Computed values

| Compound | Symmetry | System | observed | Method | Remark | Magnetic moment [μB per atom] |
|---|---|---|---|---|---|---|
| Mo2Ag2CoAl3 | P4mm | - | - | HSE06 hybrid DFT | - | 0.40 |
| VSn$_{2}$PtS$_{8}$ | No. 164 | spins alternating (0001) planes | - | r2SCAN+rVV10 | - | 0.00 |
| NbCrPt$_{6}$ | No. 123 | - | - | DFT (PBEsol) | - | 0.43 |
| TiHf$_{2}$TaO$_{8}$ | No. 21 | - | - | SOGGA11 | not the ground state | 0.08 |
| Ni$_{3}$Co$_{4}$Pt$_{3}$ | No. 156 | - | - | DFT (PBEsol) | - | 1.01 |
| Nb$_{3}$WCo$_{8}$Al$_{4}$ | No. 221 | - | - | r2SCAN meta-GGA | - | 0.56 |
| TiVO4 | I41md | - | - | HSE06 hybrid DFT | - | 0.17 |
| HfTaRu$_{2}$O$_{8}$ | No. 12 | - | - | r2SCAN meta-GGA | - | 0.25 |
| Co4Ga | I4/m | - | - | TM | - | 1.15 |
| Ta2ReS4Se2 | P3m1 | - | - | v2-sregTM | - | 0.07 |
| MnGe$_{3}$Te$_{4}$ | No. 166 | - | - | DFT (PBEsol) | - | 0.62 |
| Ba$_{3}$Ta$_{2}$CrO$_{9}$ | No. 164 | - | - | r2SCAN meta-GGA | - | 0.13 |
| Sr2Fe3O5 | Immm | on the lattice of Sr2Cu3O5 | - | BEEF-vdW | - | 1.06 |
| MnSe$_{2}$ (manganese diselenide) | No. 164 | spins parallel | MnSe2 (P-3m1): saturation moment per atom 1.3 μB (monolayer, film, approximate, MBE-grown on GaSe-seeded GaAs) | MGGAC | - | 1.01 |
| CrRhAs | P-62m | spins 120° order | - | DFT-LDA | - | 0.00 |
| CaCo$_{5}$ | No. 191 | - | - | LDA (VWN) | - | 1.30 |
| Mn$_{4}$FePtPd$_{4}$ | No. 99 | on the lattice of Mn4FePtNi4 | - | DFT (PBEsol) | - | 1.56 |
| Lu$_{2}$TiNbO$_{7}$ | No. 63 | - | - | HSE06 hybrid DFT | - | 0.09 |
| Hf$_{2}$MnPt$_{9}$ | No. 123 | spins ferromagnetic | - | HSE06 hybrid DFT | - | 0.48 |
| Mg$_{3}$NiO$_{4}$ | No. 65 | - | - | N12-SX | - | 0.00 |
| RhCo$_{6}$Al | No. 187 | - | - | PBEsol+SOC | - | 1.12 |
| MoO2 | Pa-3 | - | - | DFT-LDA | - | 0.46 |
| Co$_{4}$CO | No. 43 | on the lattice of Co4CN | - | r2SCAN meta-GGA | - | 0.91 |
| Na2ScCrSe4 | P2/m | parallel spin configuration | - | v2-sregTM | - | 0.37 |